hybrid DFT (HSE06) gives a neutral copper-site vacancy (VCu) in In7Cu3 (Im-3m, No. 229) (40-site supercell) a DOS within ~0.4 eV of E_F of 0.324 states/eV per atom.

DFT (r2SCAN) gives a neutral rhodium-site vacancy (VRh) (11-fold site) in Rh2Ta (P63/mmc, No. 194) (36-site supercell) a DOS within ~0.4 eV of E_F of 0.659 states/eV per atom.

WC predicts that a neutral hafnium-site vacancy (VHf) in AgZrHf (P4/nmm, No. 129) (24-site supercell) has a DOS within ~0.4 eV of E_F of 0.912 states/eV per atom.

DFT (PBEsol) predicts that NbZr4HfN6 (P3m1, No. 156) has a DOS within ~0.4 eV of E_F of 0.336 states/eV per atom.

r2SCAN+D3(BJ) predicts that a neutral germanium-site vacancy (VGe) (site 1 of 4) in Ir4Ba3Ge16 (Fmmm, No. 69) (46-site supercell) has a DOS within ~0.4 eV of E_F of 0.388 states/eV per atom.

DFT-LDA gives mercury on the copper site (HgCu) (site 1 of 2) in famatinite (Cu3SbS4) (substituted fraction x = 1/12) a DOS within ~0.4 eV of E_F of 0.291 states/eV per atom.

DFT (r2SCAN) gives WTa5C6 (C2/m, No. 12) a DOS within ~0.4 eV of E_F of 0.345 states/eV per atom.

hybrid DFT (HSE06) gives Ga3Nb3Ti7Sb3 (P-62m, No. 189) a DOS within ~0.4 eV of E_F of 0.587 states/eV per atom.

DFT (PBEsol) predicts that a neutral calcium-site vacancy (VCa) in AlAuCa (Pnma, No. 62) (24-site supercell) has a DOS within ~0.4 eV of E_F of 0.456 states/eV per atom.

r2SCAN+SOC predicts that vanadium on the titanium site in NbTi2Mg (P4/mmm, No. 123) (substituted fraction x = 1/16) has a DOS within ~0.4 eV of E_F of 1.210 states/eV per atom.

optB86b-vdW predicts that a neutral interstitial oxygen atom (O(i)) in SnPt2Sc (P63/mmc, No. 194) (32-site supercell) has a DOS within ~0.4 eV of E_F of 0.409 states/eV per atom.

MS1 predicts that MoNbS2Se2 (C2/m, No. 12) has a DOS within ~0.4 eV of E_F of 0.503 states/eV per atom.